[DFT-PBE] CsK3Li2La2Cl12 in P-4m2 (remark: doubtful: the cell and its end members may not have kept one structure): mixing enthalpy with respect to Fm3̄m Cs₂LiLaCl₆ and Fm3̄m K₂LiLaCl₆ = 0.477 meV/atom
[DFT-PBE] Hf₁₀CuSn₇ in No. 162, neutral Hf vacancy (VHf) (14-fold site), periodic cell with 36 atoms: near-Fermi-level density of states (DOS, window half-width ≈ 0.4 eV) = 0.607 states/eV per atom
[DFT-HSE06] CdInAlO₄ in No. 160, (112̄0) slab, 5.0-Å-thick slab: electron affinity = 4.29 eV
[DFT-PBEsol] HfTa₂Si₆ in No. 21: average volume per atom = 14.7 A^3/atom